r2SCAN predicts that the (112̄0) Ca₂SnTe₃ surface (P3̄m1, #164) (13.4 Å slab) has an EA of 3.0 eV.